First-principles data

Compound, Space group, Theory, Remark, Bulk modulus [GPa]
K2Na2ThO4, C2/m, MACE-MPA-0 (machine-learned potential), -, 40
Ni5O8, C2/m, GGA-PBEsol, not the ground state; doubtful, 165
Zr2Nb2C3, C2/m, GGA-PBEsol, -, 211
ordered Sn0.6Ge0.4, Imma, PET-OMAD-S (machine-learned potential), -, 46